Simulation summary

Calculations on orthorhombic Th2Tc2FeCoSi4 [Ibam, #72] with r2SCAN yield a shear modulus of 66 GPa and an E-modulus of 173 GPa.
Calculations on monoclinic OsC2O2I2 [P21/c, #14] with HSE06 yield a theoretical E_g^dir of 3.28 eV and a theoretical SOC-corrected band gap of 3.11 eV.
Calculations on orthorhombic SiAs2O5 [Cmc21, #36] with HSEsol yield a theoretical bandgap energy of 5.18 eV.
Calculations on monoclinic Cu3Mg2TaO6 [C2/m, #12] with HSE06 yield a theoretical bandgap energy of 3.06 eV.